Simulation summary

r2SCAN+rVV10 run on BaTeSe₆ in R-3, #148 finished: volume per atom = 27.9 Å^3/atom
r2SCAN meta-GGA run on LiRhCuGe in Pnma finished: ΔE_f = -0.38 eV/atom
r2SCAN meta-GGA run on AcGaO in Cmcm finished: volume per atom = 23.6 Å^3/atom
HSE06 hybrid DFT run on Ba₃HfS₅ in I4/mcm, #140 finished: computed smallest direct band-gap energy E_g,dir = 2.31 eV